DFT results

formula  space group  theory  formation energy from the elements [eV/atom]
Sr₆RhPd₂  P2₁/c  DFT (r2SCAN)  -0.34